According to hybrid DFT (HSE06), the (11-20) surface of CaLa2ZrO6 in R-3 (8.9 Å film) has a mean nearest-neighbour distance of 2.145 angstrom, a slab thickness between the outermost nuclei of 7.654 angstrom and a min. internuclear distance of 1.955 angstrom.
According to DFT (r2SCAN), Ge substituting for Si in Mn2CoSi in Pmmm (1 in 8) (remark: doubtful) has a substitution energy of 0.8 eV.
At the PBEsol+DMFT level, a (100)-oriented Co3Ga surface in I4/mmm, #139 (5.4 Å thick) shows a largest screened d-shell local moment in the paramagnetic phase of 1.617 μ_B and a largest instantaneous d-shell moment m_inst of 1.859 μ_B.
At the DFT (PBEsol) level, C11NSi10W2 in P1, #1 shows a density of electronic states g(E) within roughly 0.4 eV on either side of the Fermi level of 0.415 states/eV per atom.
At the vdW-DF3-opt1 level, a (11-20)-oriented Mo2P4TaW surface in P3m1, #156 (6.4 Å thick) shows a density of electronic states g(E) within roughly 0.2 eV on either side of the Fermi level of 0.861 states/eV per atom.
According to DFT (r2SCAN), Nb2Zr2B3 in C2/m has a heat of formation of -0.5 eV atom⁻¹.
At the DFT (PBEsol) level, SrMgZnGe2 in F222 shows a density of electronic states g(E) within roughly 0.4 eV on either side of the Fermi level of 0.335 states/eV per atom.
At the DFT (PBEsol) level, a (110)-oriented Al3FeSc4 surface in P4/mmm, #123 (4.5 Å thick) shows a surface formation energy of 1.4 J/m2.
At the r2SCAN+D3(BJ) level, S7SeV2W2 in P1, #1 shows a density of electronic states g(E) within roughly 0.4 eV on either side of the Fermi level of 0.196 states/eV per atom, a spin polarization near EF of -51.86 % and a highest spin magnetic moment among all atomic sites of 0.941 μ_B.
At the DFT (r2SCAN) level, the point defect Vac_In^{0} (site 1 of 3) in AlAs2In3Sb2 in P1, #1 (periodic cell with 32 atoms) shows a calculated gap between the highest occupied and lowest unoccupied levels of 0.000 eV.
According to r2SCAN+rVV10, the point defect Rh_Pt (site 2 of 2) in HfPt2Se8Sn in P2/m, #10 (1 out of 4) has a substitution energy of 0.0 eV.
At the HSE12s level, a (11-20)-oriented GaSiSr surface in P-6m2, #187 (4.2 Å thick) shows a work function φ of 3.5 eV.
According to DFT (PBEsol), a two-dimensional structure of BaC2F2O6Pb2 in R-3m, #166 (2 layers thick) has a CBM depth below vacuum of 1.3 eV.
According to AM05, a (11-20)-oriented AuC2GaTi4 surface in P-6m2, #187 (7.6 Å thick) has a work function φ of 3.0 eV.
According to hybrid DFT (HSE06), Ba6N6ORu2 in R-3, #148 (remark: doubtful: the cells may be in different spin or electronic states, so their differences needn't come from the stated change) has a highest spin magnetic moment among all atomic sites of 0.842 μ_B.
According to MACE-MPA-0 (machine-learned potential), AgCoY2 in P4/mmm, #123 has a lowest Γ-point phonon frequency excluding acoustic modes (imaginary reported as negative) of 81.11 cm⁻¹.
At the rMS-RPBEl level, Al substituting for Sn in AuSnBi in P3m1 (1 in 9) (remark: doubtful: it includes the strain energy of another functional's geometry) shows a substitution energy of 0.2 eV.
According to r2SCAN+SOC, a neutral Ti-on-Nb antisite in TiNbGaC in P-6m2 (32-atom cell, from the pure elements) (remark: doubtful: it includes the strain energy of another functional's geometry) has a formation energy of -0.4 eV.
According to PBEsol+DMFT, a (100)-oriented Fe3Pd2Rh surface in Cmmm, #65 (3.8 Å thick) has a calculated bandgap energy of 0.0 eV.
According to r2SCAN+D3(BJ), a sheet of In6TeS3Se2 in Cm (2 layers) (remark: doubtful) has a CBM depth below vacuum of 4.6 eV.
According to vdW-DF-cx, a neutral Sr vacancy (site 2 of 2) in Sr2CaPbSe4 in P2/m (32-atom cell, from the pure elements) (remark: doubtful: it includes the strain energy of another functional's geometry) has a formation energy of 6.7 eV.
According to WC, the point defect Cd_Al (14-fold site) in Al3PtRu2 in Cmmm, #65 (1 out of 12) has a density of electronic states g(E) within roughly 0.4 eV on either side of the Fermi level of 0.477 states/eV per atom.
According to PET-OMAD-S (machine-learned potential), La3N3Pd2Si2 in I4/mmm, #139 (remark: without LO-TO splitting) has a top zone-centre optical mode of 845 cm⁻¹.
According to hybrid DFT (HSE06), the point defect Br_I^{0} in Br2I2In2Sn in P-1, #2 (periodic cell with 35 atoms) has a calculated widest band gap in the vicinity of the Fermi level of 1.666 eV and a calculated gap between the highest occupied and lowest unoccupied levels of 1.666 eV.